HSE run on In3Ni2 in P-3m1, #164, Ru substituting for Ni, sublattice concentration 1/12 finished: density of states N(E) averaged over approximately EF ± 0.4 eV = 0.284 states/eV per atom
GGA-PBEsol run on GaCu2LaGe in I4mm, #107, Zn substituting for Ga, sublattice concentration 1/5 finished: density of states N(E) averaged over approximately EF ± 0.4 eV = 0.413 states/eV per atom